{"compound": "Mn2 S4 V1", "space_group": "C2/m", "system": "(001)-oriented surface, 5.2 Å thick", "method": "PBEsol", "vacuum work function [eV]": 5.50}
{"compound": "Co1 Ir1", "space_group": "P-6m2", "system": "(11-20)-oriented surface, 7.9 Å thick", "method": "PBEsol+DMFT", "largest long-lived d-shell local moment in the paramagnetic state [μB]": 1.564, "max. instantaneous d moment [μB]": 1.897, "quasiparticle mass enhancement 1/Z": 2.967}